Calculations on the calcium–germanium neutral-atom pair in isolation (lowest-energy electronic solution found, head-on encounter, energy as E<sub>CM</sub>) with scalar-relativistic LDA (remark: not checked against measurements) yield a distance of closest approach at 1000 eV of 0.525 angstrom and a distance of closest approach at 3000 eV of 0.3568 angstrom.
Calculations on substitutional Se on the Mo site at the maximum of the generalized stacking fault energy (GSFE) curve for 1/2[11-1] slip on the (112) plane in cubic Mo in No. 229 with RPBE on r²SCAN geometries (remark: not checked against measurements) yield an E<sub>seg</sub> at the site nearest the fault plane, negative for binding of -1.239 eV.
With r²SCAN, we obtain for an O atom (neighbours Zn at 1.82 Å (which has 4 O), Ga at 1.82 Å (4 O), Zn at 1.94 Å (4 O); 3.88 Å from the defect) at an O vacancy holding one H (charge -1; as H on metal; the missing O was bonded to 1 In, 2 Ga and 1 Zn; nearest metals Ga at 1.7 Å, Ga at 1.7 Å, Zn at 1.9 Å, In at 2.6 Å and Ga at 3.2 Å) in amorphous In-Ga-Zn oxide (In:Ga:Zn = 1:3:6) (remark: such values missed their lab check; a learned potential made the glass; metals trap two of the electrons, and in HSE06 such forms are almost never as stable as charge +1) a NQCC C_Q for ¹⁷O of -5.28 MHz and an electric-field-gradient (EFG) asymmetry η of 0.57.
With rev-vdW-DF2, we obtain for Ru(cyclo[CH2CHCHCHCHCH])(PhEt) adsorbed on Ru(10-15) (PhEt: ethylbenzene) (remark: some starts fell apart, so it may be short-lived) a Bader charge on the adsorbate (net) of -0.86 e, a Δφ on adsorption at 1.69 nm² per adsorbate of -0.91 eV and a highest adsorbate normal-mode frequency (harmonic approximation) of 3054 1/cm.